RePd2Co (I4/mmm, No. 139), at the lattice parameters of MnPd2Co
functional: DFT-LDA
average DOS within approximately ±0.2 eV of the Fermi level: 1.074 states/eV per atom
Fermi-surface average of vF: 3.144 10⁵ m/s
maximum spin magnetic moment on a single atom: 0.000 μ_B

SrAg6As2 (P4/mmm), at 6 GPa
functional: DFT (r2SCAN)
average DOS within approximately ±0.2 eV of the Fermi level: 0.320 states/eV per atom

Ni2B3 (P6_3/mmc, No. 194)
functional: hybrid DFT (HSE06)
average DOS within approximately ±0.2 eV of the Fermi level: 0.319 states/eV per atom

RuPtAgAl (F-43m, No. 216)
functional: DFT (PBEsol)
remark: doubtful: the average over energy may be far from the value at the Fermi level itself, and can even change the other way
average DOS within approximately ±0.2 eV of the Fermi level: 1.139 states/eV per atom